Simulation summary

Crystal, Case, Method, Remark, Minimum Rh–O distance between central atom and ligand [Å], Longest center-to-ligand Rh–O distance [Å], O-Rh-O bond angle [degrees]
gaseous Rh(O2CH)⁻, "quartet, anion of: (formato)rhodium", ωB97X-D3(BJ), a ground state's spin is unsure, 2.459, 2.471, 54